Computed values

crystal	case	theory	remark	area-normalised count of contacts from film oxygen to electrode niobium [per nm²]	length of the shortest contact between oxygen in the film and niobium in the electrode [angstrom]	avg. contact length, film O to electrode Nb [angstrom]	area-normalised count of contacts from film zirconium to electrode niobium [per nm²]	length of the shortest contact between zirconium in the film and niobium in the electrode [angstrom]	avg. contact length, film Zr to electrode Nb [angstrom]
ferroelectric Pca2_1 ZrO₂(001) film sandwiched between Nb(110) electrodes under short-circuit conditions	8 cation planes thick, bcc Nb strained to fit the film, abrupt single-domain model, polarization counted from cubic fluorite, at the interface that the polarization points away from	r2SCAN+rVV10	not checked against measurements	22.5	2.12	2.23	26.3	2.93	3.47